DFT results

compound & space group & system & functional & remark & result \\
\hline
V₂ZnO₆ & C2 & +2.4% biaxial strain parallel to (001), zero out-of-plane strain & DFT-r2SCAN & doubtful: this method may have relaxed the cell to another structure than the given one & effective mass of electrons 5.13 m0 \\
GeSi11 & Pmm2 & +1% uniaxial strain along [010] & MACE-MPA-0 (machine-learned potential) & - & average volume per atom 21 Å³/atom \\
ScZrTaV & Pmm2 & - & DFT-PBEsol & - & E_f 0.3 eV per atom \\
ilmenite SnCdO₃ & R-3 & - & PBE+D3 & doubtful: it includes the strain energy of another functional's geometry & ΔE relative to C2/m -91.64 meV/atom \\